Calculated properties

An H atom (neighbours Ga at 1.66 Å (which has 3 O), In at 1.98 Å (3 O); nearest O at 2.77 and 2.80 Å) at an O vacancy holding one H (charge 0; as H on metal; the missing O was bonded to 2 In and 1 Ga; nearest metals Ga at 1.8 Å, In at 2.0 Å, In at 3.0 Å, Zn at 3.1 Å and In at 3.8 Å) in amorphous InGaZnO4 of low density (4.75 g/cm³) was studied in LAK on r2SCAN geometries (remark: not checked against measurements; a learned potential made the glass; this form is never the stable one in HSE06), where its isotropic ¹H hyperfine coupling equals 6.3 MHz, its principal ¹H hyperfine value (smallest in size) equals 4.6 MHz, its principal ¹H hyperfine value (middle in size) equals 4.7 MHz and its principal ¹H hyperfine value (largest in size) equals 9.5 MHz.